Within r2SCAN+SOC, delta′-niobium nitride in P63/mmc (remark: The undoped crystal's own electrons and holes change the coefficient by 10 μV/K or more up to 10²¹ per cm³ at 300 K, up to 10²¹ at 600 K and up to 10²¹ at 900 K, and the second set's often at heavier doping and lower temperature too. Those values hang on the overlap, and on giving electrons and holes the same relaxation time. r2SCAN can close a real gap. HSE06 gives these bands no gap) is found to have a carrier concentration n = p in the undoped material at 300 K of 2.8e+21 cm^-3, a carrier concentration n = p in the undoped material at 600 K of 2.8e+21 cm^-3 and a carrier concentration n = p in the undoped material at 900 K of 2.9e+21 cm^-3.